DFT results

At the r²SCAN level, a nitrogen-for-arsenic substitution paired with a tellurium-for-arsenic substitution (N_{As}–Te_{As}) in zinc-blende GaAs (charge state +1) (remark: such values missed their lab check; one k-point can split like atoms by about 0.3 eV) shows an initial-state As 3d BE shift vs. the perfect crystal (avg. of 2 atoms, 4.4 Å from defect center) of 0.20 eV, an initial-state As 3d BE shift vs. the perfect crystal (avg. of 2 atoms, 5.1 Å from defect center) of 0.16 eV, an initial-state As 3d BE shift vs. the perfect crystal (avg. of 2 atoms, 5.2 Å from defect center) of 0.17 eV and an As 3d binding energy shift relative to defect-free bulk in the initial-state approximation (single atom 5.9 Å from the defect centre) of 0.15 eV.